According to HSE06 on r²SCAN geometries, a Zn atom (with a share of the trapped electrons; neighbours O at 1.95, 1.97 and 1.99 Å; nearest metal Ga at 2.44 Å; 1.52 Å from the defect) at an O vacancy (charge 0; the missing O was bonded to 2 Ga and 1 Zn; nearest metals Zn at 1.5 Å, Ga at 1.5 Å, Ga at 2.6 Å, In at 3.3 Å and In at 3.8 Å) in amorphous InGaZnO4 of low density (5.24 g/cm³) (remark: such values missed their lab check; a learned potential made the glass; includes a lasting rearrangement of the glass) has an electric quadrupole interaction constant C_Q(⁶⁷Zn) of 6.7 MHz and a η (EFG) of 0.53. At the HISS level, an interstitial nitrogen atom (Nᵢ) in quartz (silica) (P3₂21, no. 154) (total magnetization (μB): 1 for q = -2, 0 for q = -3, metastable minimum for q = -2) (remark: one charge is never the lowest (negative U); an unsure charge correction; this method missed its lab check) shows an ε(−2/−3) − Ev of 6.30 eV and an Ec − ε(−2/−3) of 2.67 eV. At the r²SCAN+rVV10 level, the etch step (*Si)(*SiH)SiF2 + HF(g) + NH3(g) → (*SiH)SiF3 + *SiH + NH3(g) (HF breaking the Si-Si back bond, with NH3 as the proton's relay; once the site has reacted with 1 HF) on H-terminated Si(110) (one H per surface Si atom) (lateral cell size: 1.25 nm²) shows a Δμ per cell along the outward normal (final minus initial surface, any gaseous product removed) of -0.17 e Å. At the rev-vdW-DF2//r²SCAN+rVV10 level, HfCl4 adsorbed on a full inhibitor layer of butylamine (bound by BuNH2 → C4H10N* + ½ H2; 2.5 per nm²), less one molecule per cell, on clean Ru(0001) surface (1.57 nm² periodic slab model) (remark: not checked against measurements) shows a molecular adsorption energy, E(surface + molecule) − E(surface) − E(molecule) of -2.54 eV. At the HSE06 hybrid DFT level, hafnium-site barium (BaHf) in monoclinic hafnium oxide (spin-polarized, total moment 1 μB at charge state +1 and 0 μB at charge state 0) (remark: from an extrapolated curve; such barriers missed their lab check, and real ones can be far lower) shows a classical barrier to electron trapping by the defect in charge state +1, from configuration-coordinate curves of 1.82 eV. According to harmonic transition-state theory on r²SCAN+rVV10//rev-vdW-DF2, the Langmuir–Hinshelwood step AlF(a) + H(a) → Al(a) + HF(a) on the (111) face of Mo (remark: the same calculation in rev-vdW-DF2 missed its lab check on barriers) has a log10 of the forward rate coefficient in s⁻¹ per surface site at 200 °C, for unit coverages of the reactants of -10.3, a log10 of the forward rate coefficient in s⁻¹ per surface site at 300 °C, for unit coverages of the reactants of -6.2, a log10 of the forward rate coefficient in s⁻¹ per surface site at 400 °C, for unit coverages of the reactants of -3.2 and a log10 of the reverse rate coefficient in s⁻¹ per surface site at 300 °C, for unit coverages of the reacting species of 9.4.